{"formula": "ZrF₃-NH₂ in an aqueous medium", "case": "before any attack on the bond shown by the dash", "xc": "B3LYP-D4/C-PCM", "internuclear distance of the scissile Zr–N bond to the leaving group [Å]": 2.019}